Simulation summary

formula & symmetry & system & theory & E$_{strained}$ − E$_{unstrained}$ [meV atom⁻¹] & ⟨σ$_∥$⟩ (tension positive) [GPa] \\
\hline
WMoS2Se2 & P-6m2 & -3% biaxial strain in the (0001) plane & PBE+D3(BJ) & 29.00 & -8.712 \\